## bare m-ZrO2(001) with adsorbed SiH4, molecular adsorption, coverage 0.93 nm⁻²
HSE06-D3//r2SCAN+rVV10 results
remark: not checked against measurements; the surface is metastable, as it has a lower form; at best metastable, as a reacted form is lower in r2SCAN+rVV10; a bond of the surface opens
adsorption energy, negative when adsorption is favourable: -1.76 eV

## TiN(111), with a full layer of NH in the places of the next N, MoCl5 adsorbed, 0.93 nm² cell
optB88-vdW//r2SCAN+rVV10 results
remark: not checked against measurements; crowded by its periodic images; the adsorbed molecule is an ion
adsorption energy for molecular (undissociated) adsorption, negative if favorable: -2.12 eV

## cyclo[CH2CH2CH2CH2CH2CH2CH2CH] adsorbed on Si-terminated PtSi(011) (axes b < a < c)
rev-vdW-DF2 results
remark: this method missed its lab check
reaction energy of formation from gaseous CH4 and gaseous H2: 4.54 eV

## dissociative electron ionisation of an isolated GaH2(OH2) molecule into GaH2⁺, neutral H2O and 2 outgoing electrons
CCSD(T)//ωB97X-D3(BJ) results
remark: not checked against measurements
thermochemical threshold at 0 K: 7.37 eV